First-principles data

initially bare Si(100), with buckled dimers (p(2×2)), after adding 13.5 F per nm², one impact of a neutral 35 eV Ar atom, incident along the normal, aimed at a point 0.1 Å from the highest Si atom, on a line that passes 1.30 Å from F 0.8 Å above the top and 1.50 Å from F 0.6 Å above the top, slab at 0 K, depths below the host's highest atom, negative above it / r2SCAN molecular dynamics (remark: one trajectory, not a mean) / slab KE at t = 1 fs 0.00 eV / slab KE at t = 6 fs 0.00 eV / slab KE at t = 11 fs 0.04 eV / slab KE at t = 16.4 fs 1.22 eV / slab KE at t = 21.8 fs 9.84 eV / slab KE at t = 27.8 fs 20.60 eV